Simulation summary

With r2SCAN+rVV10, we obtain for ordered SnI₀.₅Cl₁.₅ (C2/m, monoclinic) a calculated smallest valence-to-conduction band separation at the same k-point of 2.69 eV and a calculated Eg (with SOC) of 2.50 eV.
With r2SCAN, we obtain for Tm₂Au (Pnma, orthorhombic) a bulk modulus B0 of 75 GPa.
Calculations on ordered La₃AsTe₀.₅S₁.₅ (C2/m, monoclinic) with r2SCAN+rVV10 (remark: metallic, and in good metals electrons carry most of the heat) yield a K/G of 1.81, a longitudinal speed of sound of 4.70 km/s, a sound velocity vT (shear mode) of 2.65 km/s, an average acoustic velocity of 2.95 km/s, a Debye temperature of 289 K and a lower limit of lattice thermal conductivity of 0.60 W/(m·K).
Calculations on Pd₉Ga₂Te (P4/mmm, tetragonal) with r2SCAN yield a Pd 4d PDOS per atom integrated over occupied states of 9.3, an occupied Pd 4d band center relative to the Fermi level of -2.71 eV, a Ga 4s PDOS per atom integrated over occupied states of 1.2, an occupied Ga 4s band center relative to the Fermi level of -6.38 eV, a Ga 4p PDOS per atom integrated over occupied states of 1.9 and an occupied Ga 4p band center relative to the Fermi level of -3.81 eV.